Computed values

BaF2(111) facet, reaction Ba* + 2 F* + 2 SiCl4(g) → Ba vacancy + BaCl2(g) + 2 SiFCl3(g) at a top Ba atom (originally bonded to 7 F), cell area 1.48 nm² | RPBE//r²SCAN+rVV10 (remark: r2SCAN+rVV10 missed its lab check on which materials etch) | overall reaction energy per atom removed: 3.03 eV
CdF2(111) facet, reaction Cd* + 2 F* + 2 Zn(C2H5)2(g) → Cd vacancy + Cd(C2H5)2(g) + 2 ZnF(C2H5)(g) at a top Cd atom (originally bonded to 7 F), cell area 1.50 nm² | r²SCAN+rVV10 (remark: this method missed its lab check on which materials etch) | overall reaction energy per atom removed: 3.86 eV
solid HfF4 in C2/c, etch reaction HfF4(s) + 3 Hacnac(g) → HfF(acnac)3(g) + 3 HF(g) (acnac = 4-iminopent-2-en-2-olate) | RPBE//r²SCAN+rVV10 (remark: only r2SCAN+rVV10 has a lab check's verdict) | overall reaction energy per atom removed: 2.00 eV
LaF3(0001), reaction La* + 3 F* + 2 CH3SH(g) → La vacancy + LaF(SCH3)2(g) + 2 HF(g) at a top La atom (originally bonded to 9 F), 1.33 nm² cell | HSE06-D3(BJ)//r²SCAN+rVV10 (remark: r2SCAN+rVV10 missed its lab check on which materials etch) | overall reaction energy per atom removed: 7.54 eV
fluorinated MgO(111), with 13.1 F per nm², reaction Mg* + 2 F* + 2 CH4(g) → Mg vacancy + Mg(CH3)2(g) + 2 HF(g) at a top Mg atom (originally bonded to 3 O and 3 F), 1.22 nm² cell | RPBE//r²SCAN+rVV10 (remark: r2SCAN+rVV10 missed its lab check on which materials etch) | overall reaction energy per atom removed: 9.14 eV
fluorinated α-Al2O3(0001) with 15.3 F/nm², reaction Al* + 3 F* + 2 CH3SH(g) → Al vacancy + AlF(SCH3)2(g) + 2 HF(g) at a top Al atom (originally bonded to 3 O and 3 F), cell area 1.37 nm² | ωB97M-V//r²SCAN+rVV10 (remark: r2SCAN+rVV10 missed its lab check on which materials etch) | overall reaction energy per atom removed: 6.18 eV
bulk Y2O3 in Ia-3, etch reaction 1/2 Y2O3(s) + 3 HCl(g) + 2 N2H4(g) → YCl3(N2H4)2(g) + 1.5 H2O(g) | ωB97M-V//r²SCAN+rVV10 (remark: only r2SCAN+rVV10 has a lab check's verdict) | overall reaction energy per atom removed: -1.64 eV
GaF3(01-12) with one added GaF3 unit, reaction Ga* + 3 F* + 2 Ga(NMe2)3(g) → 3 GaF(NMe2)2(g) at the added Ga atom (originally bonded to 6 F), 2.01 nm² cell | rev-vdW-DF2//r²SCAN+rVV10 (remark: r2SCAN+rVV10 missed its lab check on which materials etch) | overall reaction energy per atom removed: 1.45 eV